Computed values

Q: What does vdW-DF3-opt1 give for W$_{Mo}$ (site 2 of 6) in Nb$_{2}$Mo$_{6}$C$_{3}$N$_{5}$ [P3m1] (16.7% W substitution)?
A: The density of states within about 0.4 eV of the Fermi level is 0.329 states/eV per atom.

Q: What does WC give for Zr$_{Ti}$ in TiTaCr$_{4}$ [F$\bar{4}$3m] (substitution level 1/4)?
A: The density of states within about 0.4 eV of the Fermi level is 0.798 states/eV per atom.

Q: What does DFT (PBEsol) give for neutral Va$_{Ta}$ in ordered Ta$_{0.5}$Nb$_{0.5}$W$_{3}$ [P4/mmm] (32 atoms per supercell)?
A: The density of states within about 0.4 eV of the Fermi level is 0.551 states/eV per atom.

Q: What does TASK give for As$_{Sc}$ in NaCl-type scandium monosulfide (substitution level 1/16)?
A: The density of states within about 0.4 eV of the Fermi level is 0.613 states/eV per atom.